IrCl(CO)3(ad) → Ir(CO)3(ad) + Cl(ad) on Al/Ir-terminated IrAl(110) precovered with 15.6 × 10¹⁴ Ir atoms/cm², 1.02 nm² cell | harmonic transition-state theory on r²SCAN+rVV10//rev-vdW-DF2 (remark: the same calculation in rev-vdW-DF2 missed its lab check on clean surfaces' barriers; may be too fast, as any rise to the separated fragments isn't counted) | log10 of the reactive sticking coefficient at 300 °C 0.0
amorphous indium gallium zinc oxide with an atomic ratio of In:Ga:Zn = 2:3:1, O atom (bonded to 2 In, 1 Ga and 1 Zn; 3.59 Å from the defect) (the lower in coupling of 2 such) at an O vacancy holding two H (charge +2; as one H on metal and a hydroxyl; the missing O was bonded to 1 In and 2 Ga; nearest metals Ga at 1.9 Å, In at 2.1 Å, Ga at 2.5 Å, In at 3.1 Å and Ga at 3.5 Å) | LAK on r²SCAN geometries (remark: such values missed their lab check; a learned potential made the glass) | ¹⁷O quadrupolar coupling constant C_Q -2.72 MHz
α-In2Se3-type monolayer Al2SSe2 (S-Al-Se-Al-Se, bottom to top), the polar form is the one with its fourfold metal below, uniform polarization reversal at fixed lattice, starting with the fourfold metal below and sixfold above, s is the path length over all atoms | r²SCAN+rVV10 (remark: not checked against measurements) | central-anion displacement above the metal mid-height at s = 2.44 Å -0.02 Å | central-anion displacement above the metal mid-height at s = 2.75 Å -0.09 Å | central-anion displacement above the metal mid-height at s = 3.07 Å -0.15 Å | central-anion displacement above the metal mid-height at s = 3.49 Å -0.23 Å | central-anion displacement above the metal mid-height at s = 3.95 Å -0.30 Å | central-anion displacement above the metal mid-height at s = 4.3 Å -0.33 Å
hcp Ti, Ta-vacancy complex (TaTi–VTi), in the lowest form on its migration path | r2SCAN meta-GGA (remark: a rival form or path lies close; the same calculation in PBEsol missed its lab check) | relaxation volume -5.8 Å³
single Ni adatom on bare rutile TiO2(110), unreacted with the surface | r²SCAN+rVV10 (remark: this method missed its lab check; depends on the slab's thickness) | adatom adsorption energy vs. free atom, sign chosen so that positive means bound 2.65 eV
migration of the F atom from a deeper site toward the Sc-terminated (010) surface of ScSi, axes c < a < b, 1.7 F atoms/nm², from its most stable site up to 2.15 Å deep to that on the surface | BEEF-vdW on rescaled rev-vdW-DF2 geometries (remark: not checked against measurements; run without spin, though it may be magnetic; metastable, as a structure with a displaced host atom lies lower; a lower minimum on the inner side makes the barrier from there higher; the saddle leads to a state with a displaced host atom) | effective barrier for the overall process, ZPE not included 0.16 eV
migration of the complex of substitutional S and a vacancy on Al sites along the Σ3 (112) symmetric tilt grain boundary about [1-10] in CsCl-structured RhAl | RPBE (remark: not checked against measurements) | energy change on moving the defect from bulk RhAl to the boundary (negative if energetically favourable) -0.98 eV
SiC (P63mc), interstitial N at the C core of the basal 30° Shockley partial, 4H polytype, Burgers vector 1/3⟨1-100⟩, line along ⟨11-20⟩, glide plane (0001), core structure: glide set, with its core atoms paired along the line, one defect per 12.3 Å of line | r2SCAN meta-GGA (remark: this method missed its lab check in Si; the core shifts or is rebuilt, so it depends on the defects' spacing) | defect–dislocation binding energy at EF = EV + 0.44 eV, positive for attraction 4.00 eV | defect–dislocation binding energy at EF = EV + 1.85 eV, positive for attraction 3.64 eV
Zr_Al substitution at the CSL Σ5 (310)[001] symmetric tilt boundary in θ CuAl2, one solute atom per 0.91 nm² | DFT (PBEsol) (remark: not checked against measurements) | free-surface minus interface segregation energy per solute atom (Rice-Wang, negative = embrittling), with the solute at its as-cleaved surface site 0.63 eV
aqueous cleavage of the Si-O bond of Si(NH2)2(OH)-OSiH3 (a cluster model of silicon oxynitride) by HO2⁻ (keeping its O-O bond), 3 further explicit waters, etchant at 1 mol/L, associative path | ωB97M-V/C-PCM//B3LYP-D4 (remark: this method missed its lab check) | Gibbs free energy of the third intermediate (adduct) relative to the separated reactants at 25 °C 18.0 kJ/mol | Gibbs free energy of the fourth transition state (Si-O bond cleavage) relative to the separated reactants at 25 °C 51.3 kJ/mol | Gibbs free energy change from the separated reactants to the product complex at 25 °C 3.5 kJ/mol
rock-salt MgO with 2 Hf for Mg and 2 Mg vacancies in 16 formula units, lowest arrangement found, stress-free, space group C2/m | r²SCAN+rVV10 (remark: not checked against measurements) | effective number of neighbours coordinating hafnium 5.6 | Δr_max(Hf) from the ideal site 0.21 Å | Δr_max(O) from the ideal site 0.21 Å
amorphous In-Ga-Zn oxide (In:Ga:Zn = 1:3:6), O atom (bonded to 1 Ga and 3 Zn; 3.86 Å from the defect) at interstitial H (charge -1; as H on metal; nearest metals Zn at 1.6 Å, Zn at 1.8 Å, Ga at 2.5 Å, Zn at 3.1 Å and Zn at 3.3 Å) | LAK on r²SCAN geometries (remark: such values missed their lab check; a learned potential made the glass; usually not the lowest form at this charge) | ¹⁷O quadrupolar coupling constant C_Q -1.75 MHz